{"formula": "rhombohedral Bi1 Ga1 In4 P4", "sg": "R3m", "xc": "SevenNet-0 (machine-learned potential)", "lowest ω_opt(Γ) (< 0 if imaginary) [cm-1]": 27.91}
{"formula": "orthorhombic B6 Nb4 W1", "sg": "Cmmm", "xc": "PET-OMat-S (machine-learned potential)", "bulk modulus B [GPa]": 266}
{"formula": "NbW3Se7Te", "sg": "P3m1", "xc": "rVV10", "D(E) averaged from about 0.4 eV below to about 0.4 eV above EF [states/eV per atom]": 0.289, "polycrystalline shear modulus in the Voigt-Reuss-Hill approximation [GPa]": 25.14, "VRH Young's modulus [GPa]": 63.98, "C11 [GPa]": 130.0, "C12 [GPa]": 46.00, "C13 [GPa]": 15.33}
{"formula": "monoclinic Co2 O7 V2", "sg": "C2/c", "xc": "EV93", "net magnetization [Bohr magnetons per atom]": 0.55}
{"formula": "orthorhombic Al1 O4 Sb1", "sg": "Cmcm", "xc": "r²SCAN", "formation energy [eV per atom]": -2.09}
{"formula": "SnGeS3", "sg": "P-31m", "xc": "HSE06", "calculated energy gap [eV]": 0.00, "experimental value": "SnGeS3 (monoclinic): band gap 2.23 eV"}
{"formula": "tetragonal Co2 Fe9 Mn1", "sg": "P4/mmm", "xc": "PBEsol", "remark": "doubtful", "S-wave velocity of the polycrystalline material [km/s]": 4.044, "ΘD (elastic) [K]": 614.0}
{"formula": "cubic Cu4 In4 La3", "sg": "I4̄3m", "xc": "r²SCAN", "D(E) averaged from about 0.4 eV below to about 0.4 eV above EF [states/eV per atom]": 0.451}
{"formula": "Ni2In-type Mn₂Sn", "case": "magnetic moments reversed on every other (112̄0) plane", "xc": "r²SCAN-L", "D(E) averaged from about 0.4 eV below to about 0.4 eV above EF [states/eV per atom]": 0.865, "largest on-site spin moment [μ_B]": 3.171}
{"formula": "orthorhombic MgSiN₂", "xc": "MN15", "onset energy of strong light absorption (abs. coeff. 10/μm) [eV]": 8.354, "589 nm reflectivity [%]": 9.104, "refractive index at 589 nm": 1.864, "extinction coefficient at 589 nm": 0.000, "refractive index at 193 nm": 2.104, "extinction coefficient at 193 nm": 0.000}
{"formula": "tetragonal Al1 Ni5", "sg": "P4/mmm", "xc": "PBEsol", "D(E) averaged from about 0.2 eV below to about 0.2 eV above EF [states/eV per atom]": 1.209, "electron spin polarization in an energy window around EF [%]": -39.87, "largest on-site spin moment [μ_B]": 0.520}
{"formula": "orthorhombic S2 Sb4 Se1 Te3", "sg": "Imm2", "xc": "PBEsol", "D(E) averaged from about 0.2 eV below to about 0.2 eV above EF [states/eV per atom]": 0.506}
{"formula": "monoclinic N1 P1 Ru1", "sg": "Cm", "xc": "N12", "remark": "doubtful: it includes the strain energy of another functional's geometry", "relative energy E_rel (reference: Pmn21 ordering) [meV atom⁻¹]": 52.78}
{"formula": "triclinic C₁₀H₆Te₂", "sg": "P1̄", "xc": "r²SCAN+D3(BJ)", "formation energy [eV per atom]": 0.14}
{"formula": "TiAl7", "sg": "Fm-3m", "case": "+2% biaxial strain in the (001) plane", "xc": "LDA", "average volume per atom [Å3/atom]": 15.7}
{"formula": "orthorhombic Cr1 O4 Sb1", "sg": "Cmmm", "xc": "r²SCAN", "formation energy [eV per atom]": -1.99}